Computed values

[r2SCAN] LaNaOSe (space group P4/nmm), on the lattice of LaAgOSe: average nearest-neighbor distance = 2.575 Å, ⟨d⟩ from the Na site to its 8 NNs = 2.848 Å
[SOGGA11] In6AlAs7 (space group I-4m2): calculated band gap = 0.24 eV